Simulation summary

α-cristobalite SiO2(101) with 4.9 single silanols per nm², band of the Si-O stretch of O bonded to Si and Sn (mixed with the Sn-O stretch of O bonded to Si and Sn; one mode per cell) at the reacting site after the step O-SiMe3* + Sn(NMe2)4 → O-Sn(NMe2)3* + SiMe3(NMe2) (earlier: SiMe3(NMe2) binds at O-H and loses NMe2 as HNMe2), 1.6 nm² cell by GGA-PBEsol (remark: such values missed their lab check in r2SCAN+rVV10; the product may have lower forms) => harmonic wavenumber 1041 cm-1